DFT results

When the reaction cyclo[C(CH2CH3)CH2CH2CHCH]* → EtCpH* + H* on Mo(110) (EtCpH: 1-ethylcyclopentadiene) is calculated with harmonic transition-state theory on RPBE//rev-vdW-DF2, the log10 of the forward rate constant in s⁻¹ (200 °C) is 11.8, the log10 of the forward rate constant in s⁻¹ (300 °C) is 12.0, the log10 of the forward rate constant in s⁻¹ (400 °C) is 12.2 and the log10 of the backward rate constant in s⁻¹ (300 °C, per site at unit coverages) is 7.0. When the reaction WOCl4(g) + 5/2 Si2H6(g) → WSi2(s) + 2 SiCl2(g) + SiO(g) + 15/2 H2(g) is calculated with ωB97M(2) with measured sublimation enthalpies and rev-vdW-DF2's formation energy of the solid (remark: the same calculation in ωB97M-V missed its lab check), the reaction enthalpy at 298 K is 0.31 eV. We ran ωB97M-V//ωB97X-D3(BJ) on the encounter complex in the gas-phase silyl-transfer reaction between IrCl3 and Si2H6 yielding Ir(SiH3)Cl2 and SiH3Cl (triplet) (remark: not checked against measurements; strong spin-orbit coupling is left out) and found that its enthalpy at 298 K relative to the separated reactants is -124.6 kJ/mol. When an O vacancy near the interface of SiO2 on the polar faces of 4H-SiC (0.7 Å into the amorphous SiO2 from interface 2, the C face, (000-1), of 4H-SiC against SiO2, at a site bonded to 1 C + 1 Si) is calculated with HISS (remark: one site in one model; one charge is only metastable; the same calculation in HSE06 missed its lab check), the transition level above valence band of 4H-SiC (+1/0) is -0.26 eV and the transition level above valence band of 4H-SiC (0/-1) is 4.42 eV. We ran rev-vdW-DF2 on *CHCHCHCHCHCH → *CHCHCHCHCHC + *H over Ni(111) and found that its C-H distance in the transition state (breaking bond) is 1.74 Å, its magnitude of the transition state's imaginary frequency (rigid slab) is 743 cm-1, its net Bader charge on the adsorbate in the transition state is -0.88 e and its zero-point correction to the forward barrier is -0.13 eV. We ran r2SCAN + T-matrix and Boltzmann transport on Mg on Ga's site in ZnInGaO4 (R3m) (ordered model, charge -1, no free-carrier scattering, averaged over directions) (remark: this method missed its lab check on dopants that give free carriers; the defect's scattering is probably a little low; the real, disordered material conducts heat much less well) and found that its lattice thermal conductivity at 300 K (1e17 defects/cm³) is 24.8 W/(m K), its lattice thermal conductivity at 300 K (1e18 defects/cm³) is 24.8 W/(m K), its lattice thermal conductivity at 300 K (1e19 defects/cm³) is 24.7 W/(m K), its lattice thermal conductivity at 300 K (1e20 defects/cm³) is 23.8 W/(m K) and its lattice thermal conductivity at 300 K (1e21 defects/cm³) is 19.0 W/(m K). When copper at the coincidence interface of rhodium (111) with silicon-terminated 3C-SiC(111) (one solute atom per 0.75 nm², matched at 4:3 surface cells, rotated by 30°, SiC strained by 0.7% and 0.7%) is calculated with RPBE (remark: the same calculation in r2SCAN missed its lab check; an idealized interface, with no sites tried inside the SiC; the conductor would break within itself first; includes a transfer of charge that parted faces wouldn't have), the Rice-Wang change in the work of separation per solute atom (negative if embrittling) (solute on the SiC fracture surface) is -0.08 eV. When Sb on Al's site in alpha-Al2O3 (R-3c) (charge -2, atom: Sb with 3 O at 2.10 Å, part of the defect) is calculated with HSE06 ΔSCF on r2SCAN geometries (remark: such values missed their lab check, which had only other elements), the core-level Sb 3d binding-energy shift (relative to Sb on Al's site at charge +2) is -5.95 eV. We ran transition-state theory on optB88-vdW//r2SCAN+rVV10 on the reaction Ru(tmm)(CO)3 → Ru(tmm)(CO)2* + CO (Ru(tmm)(CO)3 = tricarbonyl(trimethylenemethane)ruthenium) at a full inhibitor layer of butanoic acid (bound by nPrCOOH + OH* → C4H7O2* + H2O; 3.4 per nm²) on amorphous SiO2 film surface with an areal OH density of 4.1/nm² (1.45 nm² cell, gas at 10 Pa) (remark: not checked against measurements; an unconfirmed saddle; one patch of a glass that a learned potential made; the slab has a lower form; with estimated vibrations) and found that its Arrhenius activation energy of the reaction from the adsorbed state (250 °C) is 1.88 eV, its log10 of the rate constant of the reaction from the adsorbed state in s⁻¹ (250 °C) is -6.2, its log10 of the reverse rate constant in s⁻¹ (250 °C) is 11.5 and its log10 of the reaction probability per collision (250 °C) is -16.1. When an O atom (bonded to 2 In and 2 Ga; 2.77 Å from the defect) at interstitial H (charge -1; as H on metal; nearest metals Zn at 1.7 Å, In at 1.9 Å, In at 3.0 Å, In at 3.3 Å and Ga at 3.4 Å) in amorphous oxide with a metal composition of In:Ga:Zn = 3:1:1 is calculated with HSE06 on r2SCAN geometries (remark: such values missed their lab check; a learned potential made the glass; usually not the lowest form at this charge), the quadrupole coupling C_Q of ¹⁷O is 3.41 MHz. When the reaction Mo(PhEt)2 → Mo(PhEt)* + PhEt (Mo(PhEt)2 = bis(ethylbenzene)molybdenum) at a full inhibitor layer of acetylacetone (enol) (bound by Hacac + NH2* → C5H7O2* + NH3; 3.4 per nm²), less one molecule per cell, on a-Si3N4 with 4.3 NH2/nm² and 4.3 NH/nm² (1.16 nm² cell) is calculated with rev-vdW-DF2//r2SCAN+rVV10 (remark: not checked against measurements; its edge-sharing tetrahedra may be unusually reactive; one patch of a glass that a learned potential made; the slab has a lower form), the reaction energy (from the separated reactants to the separated products) is 2.28 eV. We ran rev-vdW-DF2 on In on Sn's site beside a vacancy of S in free-standing monolayer 1T-SnS2 (remark: not checked against measurements) and found that its binding energy (positive if they attract) (between neutral defects) is 1.15 eV. We ran r2SCAN on r2SCAN+rVV10 geometries on a Ru atom (in C14H17Ru; bonded to 10 C) of the adsorbed product of the step Ru(EtCp)2 → C14H17Ru* + H* (Ru(EtCp)2 dissociates at a C-H bond of an ethyl's CH3) on Ru(0001) (clean surface) (coverage 0.99 per nm²) (remark: the product may have lower forms) and found that its Bader charge of Ru (ground state) is 0.61 e. When a magnesium interstitial (Mg_{i}) in TiSi2 (titanium disilicide) (Fddd) is calculated with optB86b-vdW on r2SCAN geometries (remark: not checked against measurements; a lower, disordered structure isn't counted; it pushes an atom of Si off its site), the solution energy (against bulk Mg) is 3.72 eV. When zinc replacing gallium (Zn_{Ga}) in beta-gallium(III) oxide (tetrahedral Ga site, charge -1, no free-carrier scattering, 1e20 defects/cm³) is calculated with PBEsol (partly with r2SCAN force constants) + T-matrix and Boltzmann transport (remark: the same calculation in r2SCAN missed its lab check on dopants that give free carriers; the defect's scattering is probably a little low), the mean phonon-defect scattering rate (1.5 THz) is 0.48 ns⁻¹, the mean phonon-defect scattering rate (2 THz) is 2.1 ns⁻¹, the mean phonon-defect scattering rate (3 THz) is 10 ns⁻¹, the mean phonon-defect scattering rate (4 THz) is 22 ns⁻¹ and the mean phonon-defect scattering rate (6 THz) is 40 ns⁻¹. We ran optB88-vdW//rev-vdW-DF2 on the reaction Al(CH3CH(CH2)CH3)2(acac)* → Al(CH3CH(CH2)CH3)(acac)* + CH3CH(CH2)CH3* on Al-terminated θ-CuAl2(001) (acac: acetylacetonate) (remark: this method puts whole depositions too far uphill) and found that its reaction energy (each species adsorbed separately) is -0.30 eV. We ran scalar-relativistic PBE0 on a pair of neutral B and Pt atoms in vacuum (lowest electronic state found, head-on collision, by centre-of-mass energy) (remark: not checked against measurements; lacks spin-orbit coupling, which matters here) and found that its distance of closest approach (at 1 eV) is 1.324 Å, its distance of closest approach (at 3 eV) is 1.283 Å, its distance of closest approach (at 10 eV) is 1.183 Å, its distance of closest approach (at 30 eV) is 1.032 Å and its distance of closest approach (at 100 eV) is 0.827 Å. When a surface Si atom (bonded to 3 Si, and to C of the adsorbate; 0.5 Å below the adsorbate-free surface's top heavy atom) beside intact adsorbed Cr(CO)6 on p(2×2) asymmetric-dimer reconstruction of clean Si(100) (coverage 0.85 per nm²) is calculated with HSE06 ΔSCF on r2SCAN+rVV10 geometries (remark: its lab check passed, but had no case like this), the core-level Si 2p3/2 binding energy (from the vacuum level of the adsorbate-free surface, calibrated to one measured line) is 104.39 eV and the core-level Si 2p3/2 binding-energy shift (relative to the substrate's own line) is 0.09 eV. We ran rev-vdW-DF2 on Ir(CH2CHCH)(CO)3 adsorbed on Ir(111) (remark: this method missed its lab check; some starts fell apart, so it may be short-lived) and found that its formation energy (against Ir(s), CH4(g), H2O(g) and H2(g)) is 6.33 eV. We ran harmonic transition-state theory on r2SCAN+rVV10//rev-vdW-DF2 on AlCl2F(ads) → AlCl2(ads) + F(ads) on Al-terminated γ-TiAl(110) (remark: the same calculation in rev-vdW-DF2 missed its lab check on barriers; the slab's lower magnetic state isn't used) and found that its log10 of the forward rate constant in s⁻¹ (200 °C) is 5.7, its log10 of the forward rate constant in s⁻¹ (300 °C) is 7.0, its log10 of the forward rate constant in s⁻¹ (400 °C) is 8.0, its log10 of the backward rate constant in s⁻¹ (300 °C, per site at unit coverages) is 10.6 and its log10 of the reaction probability per collision from the gas (300 °C) is 0.0. When the reaction AlCl* + H* → Al* + HCl* on Al/Ir-terminated IrAl(110) is calculated with optB88-vdW//rev-vdW-DF2 (remark: the same calculation in rev-vdW-DF2 missed its lab check; the top lies below the separated reactants or products), the activation barrier from the separately adsorbed reactants is 2.39 eV. We ran ωB97M-V/SMD//B3LYP-D4 with 12 explicit outer waters plus a DLPNO-CCSD(T) correction found without them on the 2-electron reduction of aqueous [Ge(OH)5]⁻ to [Ge(OH)3]⁻ with uptake of 2 H⁺ and loss of 2 H2O (remark: the method's mean absolute error on like measurements is 0.09 V) and found that its standard reduction potential vs SHE is -0.21 V. When gaseous AlMe2(OtBu) is calculated with PBE0-D3(BJ), the Al-C distance (centre to ligand) is 1.953 Å, the Al-O distance (centre to ligand) is 1.693 Å, the intrinsic atomic orbital charge on the central Al is 1.25 e and the Bader charge on the central Al is 2.36 e. We ran HSE06 (relaxed in HSE06) on a substitutional nitrogen impurity (N_O) in an amorphous oxide of In and Zn in the atomic ratio 1:3 (at an O site originally bonded to Zn at 1.99 Å, Zn at 2.02 Å, In at 2.13 Å, In at 2.30 Å, Fermi level at the conduction band minimum, against ½N2 and ½O2) (remark: a learned potential made the glass; not checked against measurements, and a related check on crystals missed; one site in one model) and found that its formation energy (charge +1) is 5.99 eV, its formation energy (charge 0) is 4.84 eV and its formation energy (charge -1) is 3.65 eV.